First-principles data

compound & case & functional & remark & soft-mode frequency along a [cm-1] & soft-mode frequency along b [cm-1] & soft-mode frequency along c [cm-1] & soft-mode share of the ionic permittivity along a & soft-mode share of the ionic permittivity along b & soft-mode share of the ionic permittivity along c \\
\hline
perovskite-phase CaTiO3 with Sn occupying 7 of the Ti sites in 8 formula units & one quasi-random cell, stress-free, space group P-1, pseudocubic axes a ≤ b ≤ c & r2SCAN+rVV10 & this method missed its lab check & 118 & 238 & 297 & 0.26 & 0.14 & 0.20 \\
perovskite CdTiO3 & stress-free, space group Pna21, pseudocubic axes a ≤ b ≤ c & GGA-PBEsol & the same calculation in r2SCAN+rVV10 missed its lab check; the cell is polar, so this may be a frozen ferroelectric's response & 83 & 83 & 102 & 0.14 & 0.14 & 0.25 \\
anatase-phase TiO2 in which 4 Sc and 4 Ta replace Ti atoms in a cell of 8 formula units & lowest arrangement found, stress-free, space group P2/c, the ideal anatase cell's axes a ≤ b & GGA-PBEsol & the same calculation in r2SCAN+rVV10 missed its lab check & 272 & 272 & 343 & 0.20 & 0.20 & 0.12 \\
rutile TiO2 with 1 Al for Ti and 1 F for O in 8 formula units & lowest arrangement found, (110) film at -2% biaxial strain, space group Cm, the ideal rutile cell's axes a ≤ b & GGA-PBEsol & the same calculation in r2SCAN+rVV10 missed its lab check; the cell is polar, so this may be a frozen ferroelectric's response; r2SCAN+rVV10 missed a lab check of how strain shifts anatase's soft mode; undoped rutile TiO2 comes out much too soft & 69 & 69 & 171 & 0.32 & 0.32 & 0.13 \\
rock-salt MgO supercell with 4 of its 16 Mg atoms replaced by Ca & one quasi-random cell, stress-free, space group P1, pseudocubic axes a ≤ b ≤ c & DFT-LDA & the same calculation in r2SCAN+rVV10 missed its lab check & 342 & 177 & 252 & 0.07 & 0.17 & 0.14 \\
perovskite CaTiO3 with 1 Ca substituting for Ti and 1 O vacancy per 8 formula units & lowest arrangement found, stress-free, space group P1, pseudocubic axes a ≤ b ≤ c & GGA-PBEsol & the same calculation in r2SCAN+rVV10 missed its lab check; the cell is polar, so this may be a frozen ferroelectric's response & 58 & 195 & 99 & 0.20 & 0.09 & 0.20 \\
perovskite-phase CaTiO3 & (111) film at 0% biaxial strain, space group Pnma, pseudocubic axes a ≤ b ≤ c & DFT-LDA & the same calculation in r2SCAN+rVV10 missed its lab check; functionals disagree on whether it's polar; r2SCAN+rVV10 missed a lab check of how strain shifts anatase's soft mode & 100 & 82 & 82 & 0.20 & 0.58 & 0.58 \\
superlattice of alternating rutile TiO2 and SiO2 layers in the (001) orientation & 1 and 3 cation planes in turn, stress-free, space group Cmmm, the ideal rutile cell's axes a ≤ b & r2SCAN+rVV10 & this method missed its lab check; undoped rutile TiO2 comes out much too soft & 156 & 156 & 304 & 0.40 & 0.40 & 0.12 \\
rutile TiO2 with 2 Al for Ti and 1 O vacancy in 16 formula units & lowest arrangement found, (100) film at -1% biaxial strain, space group Cm, the ideal rutile cell's axes & r2SCAN+rVV10 & this method missed its lab check; the rutile cell can't hold a distortion that may lower it; r2SCAN+rVV10 missed a lab check of how strain shifts anatase's soft mode; undoped rutile TiO2 comes out much too soft & 85 & 85 & 69 & 0.45 & 0.40 & 0.50 \\
perovskite-phase SrTiO3 with Zr occupying 1 of the Ti sites in 4 formula units & (001) film clamped to the lattice of SrVO3, space group P4, pseudocubic axes a ≤ b & DFT-LDA & the same calculation in r2SCAN+rVV10 missed its lab check; for one orientation of the dopants; the cell is polar, so this may be a frozen ferroelectric's response; r2SCAN+rVV10 missed a lab check of how strain shifts anatase's soft mode; omits the quantum motion that keeps real SrTiO3 non-polar & 149 & 149 & 157 & 0.13 & 0.13 & 0.28 \\
Ruddlesden-Popper Sr3Ti2O7 with 2 Ba for Sr in 2 formula units & lowest arrangement found, stress-free, space group I4/mmm, the ideal Ruddlesden-Popper cell's axes a ≤ b & DFT-LDA & the same calculation in r2SCAN+rVV10 missed its lab check & 104 & 104 & 211 & 0.13 & 0.13 & 0.28 \\
rutile-phase TiO2 with 1 substitutional Zr on the Ti sublattice per 8-formula-unit supercell & (110) film clamped to the lattice of MoO2, space group Cm, the ideal rutile cell's axes a ≤ b & DFT-LDA & the same calculation in r2SCAN+rVV10 missed its lab check; for one orientation of the dopants; the cell is polar, so this may be a frozen ferroelectric's response; r2SCAN+rVV10 missed a lab check of how strain shifts anatase's soft mode; undoped rutile TiO2 comes out much too soft & 185 & 185 & 219 & 0.56 & 0.56 & 0.13 \\
rutile TiO2 with 2 Al_Ti and 1 V_O per 8-f.u. cell & lowest arrangement found, (100) film at -1% biaxial strain, space group P1, the ideal rutile cell's axes & GGA-PBEsol & the same calculation in r2SCAN+rVV10 missed its lab check; r2SCAN+rVV10 missed a lab check of how strain shifts anatase's soft mode; undoped rutile TiO2 comes out much too soft & 260 & 267 & 129 & 0.11 & 0.11 & 0.21 \\
perovskite CaTiO3 with 2 interstitial H and 1 Ca vacancy in 8 formula units & lowest arrangement found, stress-free, space group P1, pseudocubic axes a ≤ b ≤ c & GGA-PBEsol & the same calculation in r2SCAN+rVV10 missed its lab check; the cell is polar, so this may be a frozen ferroelectric's response & 108 & 85 & 215 & 0.21 & 0.42 & 0.15 \\
rutile TiO2 with 2 Al for Ti and 1 O vacancy in 8 formula units & lowest arrangement found, (110) film strained 50% of the way to the lattice of IrO2, space group Cm, the ideal rutile cell's axes a ≤ b & GGA-PBEsol & the same calculation in r2SCAN+rVV10 missed its lab check; the cell is polar, so this may be a frozen ferroelectric's response; r2SCAN+rVV10 missed a lab check of how strain shifts anatase's soft mode; undoped rutile TiO2 comes out much too soft & 254 & 254 & 125 & 0.22 & 0.22 & 0.66 \\
Sr2TiO4:Zr (Ruddlesden-Popper structure, 2 Zr in place of Ti per 4 f.u.) & lowest arrangement found, stress-free, space group P21/c, the ideal Ruddlesden-Popper cell's axes a ≤ b & GGA-PBEsol & the same calculation in r2SCAN+rVV10 missed its lab check & 140 & 140 & 192 & 0.16 & 0.16 & 0.23 \\
perovskite-phase SrTiO3 with Ba occupying 1 of the Sr sites in 4 formula units & (111) film at 0% biaxial strain, space group Pm, pseudocubic axes a ≤ b ≤ c & DFT-LDA & the same calculation in r2SCAN+rVV10 missed its lab check; for one orientation of the dopants; the cell is polar, so this may be a frozen ferroelectric's response; its symmetry isn't settled; r2SCAN+rVV10 missed a lab check of how strain shifts anatase's soft mode; omits the quantum motion that keeps real SrTiO3 non-polar & 61 & 71 & 71 & 0.92 & 0.57 & 0.57 \\
perovskite-phase LaAlO3 & (111) film at +2% biaxial strain, space group R-3c, pseudocubic axes a ≤ b ≤ c & GGA-PBEsol & the same calculation in r2SCAN+rVV10 missed its lab check; r2SCAN+rVV10 missed a lab check of how strain shifts anatase's soft mode & 161 & 161 & 161 & 0.30 & 0.30 & 0.30 \\
rutile-phase TiO2 with 2 substitutional Zr on the Ti sublattice per 8-formula-unit supercell & one quasi-random cell, stress-free, space group P1, the ideal rutile cell's axes a ≤ b & GGA-PBEsol & the same calculation in r2SCAN+rVV10 missed its lab check; the cell is polar, so this may be a frozen ferroelectric's response; undoped rutile TiO2 comes out much too soft & 59 & 48 & 165 & 0.21 & 0.37 & 0.21 \\
anatase TiO2 with 1 Be for Ti and 2 Ta for Ti in 16 formula units & lowest arrangement found, stress-free, space group P1, the ideal anatase cell's axes a ≤ b & GGA-PBEsol & the same calculation in r2SCAN+rVV10 missed its lab check; the cell is polar, so this may be a frozen ferroelectric's response & 239 & 239 & 309 & 0.11 & 0.09 & 0.17 \\
TiO2 (structure type: anatase) & (101) film at +0.5% biaxial strain, space group C2/m, the ideal anatase cell's axes & GGA-PBEsol & the same calculation in r2SCAN+rVV10 missed its lab check; r2SCAN+rVV10 missed a lab check of how strain shifts anatase's soft mode & 233 & 213 & 323 & 0.81 & 0.86 & 1 \\
rutile-type TiO2 & (111) film clamped to the lattice of IrO2, space group C2/m, the ideal rutile cell's axes a ≤ b & r2SCAN+rVV10 & this method missed its lab check; functionals disagree on whether it's polar; its symmetry isn't settled; r2SCAN+rVV10 missed a lab check of how strain shifts anatase's soft mode; undoped rutile TiO2 comes out much too soft & 53 & 53 & 53 & 0.12 & 0.12 & 0.76 \\
perovskite-phase SrHfO3 & (001) film at +3% biaxial strain, space group Pnma, pseudocubic axes a ≤ b & DFT-LDA & the same calculation in r2SCAN+rVV10 missed its lab check; r2SCAN+rVV10 missed a lab check of how strain shifts anatase's soft mode & 103 & 103 & 116 & 0.41 & 0.41 & 0.35 \\
(111) SrTiO3/CaHfO3 perovskite SL & 1 and 1 cation planes in turn, stress-free, space group Pc, pseudocubic axes a ≤ b ≤ c & r2SCAN+rVV10 & this method missed its lab check; the cell is polar, so this may be a frozen ferroelectric's response; omits the quantum motion that keeps real SrTiO3 non-polar & 147 & 191 & 191 & 0.23 & 0.31 & 0.31 \\
perovskite BaTiO3 with 2 Ta substituting for Ti and 1 Ba vacancy per 8 formula units & lowest arrangement found, stress-free, space group Cm, pseudocubic axes a ≤ b ≤ c & DFT-LDA & the same calculation in r2SCAN+rVV10 missed its lab check; the cell is polar, so this may be a frozen ferroelectric's response & 163 & 163 & 126 & 0.20 & 0.20 & 0.13 \\
anatase-phase TiO2 in which 1 Gd and 1 Ta replace Ti atoms in a cell of 8 formula units & lowest arrangement found, stress-free, space group P1, the ideal anatase cell's axes a ≤ b & DFT-LDA & the same calculation in r2SCAN+rVV10 missed its lab check; the cell is polar, so this may be a frozen ferroelectric's response & 150 & 42 & 268 & 0.12 & 0.14 & 0.13 \\
perovskite BaTiO3 with 3 Hf for Ti in 8 formula units & one quasi-random cell, stress-free, space group Cm, pseudocubic axes a ≤ b ≤ c & GGA-PBEsol & the same calculation in r2SCAN+rVV10 missed its lab check; the cell is polar, so this may be a frozen ferroelectric's response & 130 & 149 & 149 & 0.11 & 0.20 & 0.20 \\
perovskite KNbO3 & (001) film at -3% biaxial strain, space group P4mm, pseudocubic axes a ≤ b & DFT-LDA & the same calculation in r2SCAN+rVV10 missed its lab check; the cell is polar, so this may be a frozen ferroelectric's response; r2SCAN+rVV10 missed a lab check of how strain shifts anatase's soft mode & 144 & 144 & 190 & 0.86 & 0.86 & 0.15 \\
perovskite SrTiO3 with 1 substitutional Y_Ti and 1 interstitial H in 4 formula units & lowest arrangement found, stress-free, space group P1, pseudocubic axes a ≤ b ≤ c & DFT-LDA & the same calculation in r2SCAN+rVV10 missed its lab check; the cell is polar, so this may be a frozen ferroelectric's response; omits the quantum motion that keeps real SrTiO3 non-polar & 95 & 87 & 182 & 0.14 & 0.23 & 0.21 \\
(111) SrTiO3/LaAlO3 perovskite SL & 2 and 2 cation planes in turn, stress-free, space group R3, pseudocubic axes a ≤ b ≤ c & r2SCAN+rVV10 & this method missed its lab check; functionals give different space groups; the cell is polar, so this may be a frozen ferroelectric's response; omits the quantum motion that keeps real SrTiO3 non-polar & 44 & 155 & 155 & 0.11 & 0.18 & 0.18 \\
a (100) superlattice of rutile TiO2 and HfO2 & 3 and 3 cation planes in turn, stress-free, space group P2, the ideal rutile cell's axes & DFT-LDA & the same calculation in r2SCAN+rVV10 missed its lab check; the cell is polar, so this may be a frozen ferroelectric's response; undoped rutile TiO2 comes out much too soft & 210 & 188 & 240 & 0.42 & 0.63 & 0.11 \\
anatase-phase TiO2 with 2 Ti replaced by P and 2 O replaced by N in a cell of 8 formula units & lowest arrangement found, stress-free, space group P21, the ideal anatase cell's axes a ≤ b & GGA-PBEsol & the same calculation in r2SCAN+rVV10 missed its lab check & 410 & 410 & 413 & 0.12 & 0.12 & 0.23 \\